Simulation summary

- monoclinic Ga$_2$O$_3$, $\mathrm{F_{O}}$–$\mathrm{Be_{Ga}}$ center, charge +1, spin 1/2, on the Ga site with 4 O at a mean 1.84 Å and the O site with 3 Ga at a mean 1.91 Å, about C1 symmetry, nucleus: Ga with 4 O at 1.81 to 1.93 Å, 1.93 Å from the atom with the most spin: HSE06 (remark: the isotropic part lacks core polarization) ⁶⁹Ga A-tensor eigenvalue of least magnitude -65.6 MHz, ⁶⁹Ga A-tensor eigenvalue of intermediate magnitude -67.6 MHz, principal value of A(⁶⁹Ga) with the greatest magnitude -70.3 MHz
- wurtzite GaN (#186), $\mathrm{Mg_{Ga}}$–$\mathrm{As_{N}}$ center, charge 0, spin 1/2, about C3v symmetry, nucleus: Ga with 4 N at 1.91 to 1.96 Å, 3.7 Å from the atom with the most spin, mean of 6 alike: HSE06 (remark: the isotropic part lacks core polarization) ⁶⁹Ga A-tensor eigenvalue of least magnitude -7.32 MHz, ⁶⁹Ga A-tensor eigenvalue of intermediate magnitude -7.90 MHz, principal value of A(⁶⁹Ga) with the greatest magnitude -8.23 MHz